Crystal  Case  Method  Remark  ¹⁷O C_Q [MHz]  Asymmetry parameter of the nuclear quadrupole interaction
reduced-density amorphous InGaZnO$_4$ (ρ = 5.24 g cm⁻³)  O atom (bonded to 1 In, 2 Ga and 1 Zn; to 2 Ga and 1 Zn without the defect; 2.77 Å from the defect) at an O vacancy (charge +2; the missing O was bonded to 2 In and 1 Zn; nearest metals In at 2.0 Å, In at 2.1 Å, Zn at 2.3 Å, Ga at 3.1 Å and Zn at 3.2 Å)  r²SCAN  such values missed their lab check; a learned potential made the glass; includes a lasting rearrangement of the glass; the sign means little, as η is near 1  -2.32  0.92